Simulation summary

Q: What does WC give for the (100) surface plane of NaZnSb (sodium zinc antimonide) (space group P4/nmm) (8.8 Å film)?
A: The electron affinity is 2.94 eV.

Q: What does GGA-PBE give for the (11-20) surface of ScTlS2 (space group P63/mmc) (5.7 Å film)?
A: The electron affinity is 2.98 eV.

Task: estimate the HSE06@PBE result for the (10-10) surface of SnSiC2 (space group P63mc) (5.8 Å film).
Answer: electron affinity 4.02 eV

Q: What does LDA give for the (100) surface plane of ordered Zr0.5Ti0.5O2 (space group C2/m) (18.2 Å film)?
A: The electron affinity is 4.71 eV.

Q: What does r²SCAN give for a sheet of BiIn2SbTe6 (remark: doubtful)?
A: The electron affinity is 5.14 eV.

Q: What does GGA-PBE give for the (100) surface plane of Mg5SSe3Te (space group Imm2) (4.3 Å film)?
A: The electron affinity is 3.19 eV.

Task: estimate the GGA-PBEsol result for the (010) surface plane of SrSnS2 (space group P2_1/c) (11.7 Å film).
Answer: electron affinity 2.44 eV

Task: estimate the vdW-DF-cx result for the (110) surface plane of ordered Sn0.5Ge0.5 (space group F-43m) (4.3 Å film, hydrogen-capped).
Answer: electron affinity 3.46 eV

Task: estimate the GGA-PBE result for the (110) surface plane of ordered GaP0.5As0.5 (space group Pmc2_1) (10.3 Å film).
Answer: electron affinity 3.83 eV

Q: What does MS2 give for the (11-20) surface plane of In4AlP4As (space group R3m) (8.3 Å film)?
A: The electron affinity is 3.96 eV.

Task: estimate the PBEsol+D3(BJ) result for a two-dimensional (2D) nanosheet of skippenite (Bi2Se2Te) (2 layers).
Answer: electron affinity 4.65 eV

Task: estimate the LDA result for the (11-20) surface plane of zinc metagermanate ilmenite (10.1 Å film).
Answer: electron affinity 5.93 eV